Calculated properties

Q: What does DFT (r2SCAN) give for the (320) surface of MgZn2Be3S6 (Pna21)?
A: The surface energy is 0.55 J/m².

Q: What does DFT (r2SCAN) give for a (001)-oriented orthorhombic Ag$_{2}$BaSiO$_{4}$ surface (I222)?
A: The surface energy is 0.63 J/m².

Q: What does DFT (r2SCAN) give for a (0001)-oriented rhombohedral Ga$_{4}$Ni$_{3}$Sb surface (R3m) (NM calculation)?
A: The surface energy is 0.68 J/m².

Q: What does r2SCAN+rVV10 give for a (001)-oriented monoclinic Bi$_{2}$Mg$_{3}$O$_{10}$H$_{4}$ surface (Cm)?
A: The surface energy is 0.45 J/m².

Task: estimate the r2SCAN+rVV10 result for a (110)-oriented cubic ZnRh$_{2}$Te surface (Fm$\bar{3}$m).
Answer: surface energy 0.72 J/m²

Task: estimate the r2SCAN+rVV10 result for the (110) surface of ZnIn2SiP4 (Pc).
Answer: surface energy 0.82 J/m²

Q: What does DFT (r2SCAN) give for a (110)-oriented tetragonal Zr$_{3}$GeO$_{8}$ surface (I$\bar{4}$2m)?
A: The surface energy is 1.59 J/m².

Task: estimate the DFT (r2SCAN) result for a (001)-oriented orthorhombic PtRu$_{3}$Ti$_{4}$ surface (Pmmm).
Answer: surface energy 1.98 J/m²